DFT results

dissociative electron attachment to gas-phase IF5 yielding F⁻ and IF4 was studied in r2SCAN-D4//ωB97X-D3(BJ) (remark: not checked against measurements), where its thermochemical threshold at 0 K equals 0.45 eV.
Within B2GP-PLYP-D3(BJ)//ωB97X-D3(BJ), the gas-phase dissociative ionization e⁻ + GeMe2F → GeMeF + CH3⁺ + 2 e⁻ (remark: not checked against measurements) is found to have a thermochemical threshold at 0 K of 11.40 eV.
Within PBE0-D3(BJ)//ωB97X-D3(BJ), the reaction SiCl2(C2H4)(g) + e⁻ → SiCl2⁺(g) + C2H4(g) + 2e⁻ (remark: not checked against measurements) is found to have a thermochemical threshold at 0 K of 10.62 eV.
the gas-phase ion-pair formation e⁻ + AsMe → As⁻ + CH3⁺ + e⁻ was studied in CCSD(T)//ωB97X-D3(BJ) (remark: not checked against measurements), where its thermochemical threshold at 0 K equals 11.35 eV.